Calculated properties

* SrCu(SeO3)2 (C2/c), at 600 K: DFT (r2SCAN) lattice thermal conductivity κ_L in the a direction 1.1 W/mK, κ_L along b 2.0 W/mK, lattice thermal conductivity along [001] 1.6 W/mK
* AsCdGaS (R3m), T/K = 300: DFT (r2SCAN) κ_ph 14 W/mK, monoisotopic lattice thermal conductivity 14 W/mK, lattice thermal conductivity κ_L for 100 nm grains 6.5 W/mK, lattice thermal diffusivity α_L 8.6 mm²/s, constant-volume volumetric heat capacity ρc_v 1.61 MJ/(m³ K), heat-capacity-weighted anharmonic linewidth (% of frequency) 0.93
* ZnInGaSe3S (P1), at 300 K: r2SCAN+rVV10 κ_ph 6.8 W/mK, monoisotopic lattice thermal conductivity 6.9 W/mK, lattice thermal conductivity κ_L for 100 nm grains 3.4 W/mK, lattice thermal diffusivity α_L 4.3 mm²/s, constant-volume volumetric heat capacity ρc_v 1.57 MJ/(m³ K), heat-capacity-weighted anharmonic linewidth (% of frequency) 1.1
* hexagonal gallium sesquisulfide, T/K = 600: DFT (r2SCAN) κ_ph 3.0 W/mK, monoisotopic lattice thermal conductivity 3.0 W/mK, lattice thermal conductivity κ_L for 100 nm grains 1.9 W/mK, lattice thermal diffusivity α_L 1.6 mm²/s, constant-volume volumetric heat capacity ρc_v 1.83 MJ/(m³ K), heat-capacity-weighted anharmonic linewidth (% of frequency) 2.7
* BaCoO2 (P3121), T/K = 300: r2SCAN+U κ_ph 2.6 W/mK, monoisotopic lattice thermal conductivity 2.6 W/mK, lattice thermal conductivity κ_L for 100 nm grains 1.8 W/mK, lattice thermal diffusivity α_L 1.2 mm²/s, constant-volume volumetric heat capacity ρc_v 2.14 MJ/(m³ K), heat-capacity-weighted anharmonic linewidth (% of frequency) 3.2
* Fe2MgO5 (Cmcm), T/K = 600: r2SCAN+U lattice thermal conductivity κ_L in the a direction 3.1 W/mK, κ_L along b 3.8 W/mK, lattice thermal conductivity along [001] 4.3 W/mK
* FeO5Y2 (Pnma), T/K = 600: r2SCAN+U κ_ph 3.0 W/mK, monoisotopic lattice thermal conductivity 3.0 W/mK, lattice thermal conductivity κ_L for 100 nm grains 2.3 W/mK, lattice thermal diffusivity α_L 1.0 mm²/s, constant-volume volumetric heat capacity ρc_v 2.94 MJ/(m³ K), heat-capacity-weighted anharmonic linewidth (% of frequency) 5.1
* aluminium selenide (Imm2), T/K = 600: r2SCAN+rVV10 κ_ph 4.6 W/mK, monoisotopic lattice thermal conductivity 4.7 W/mK, lattice thermal conductivity κ_L for 100 nm grains 3.4 W/mK, lattice thermal diffusivity α_L 2.8 mm²/s, constant-volume volumetric heat capacity ρc_v 1.62 MJ/(m³ K), heat-capacity-weighted anharmonic linewidth (% of frequency) 2.0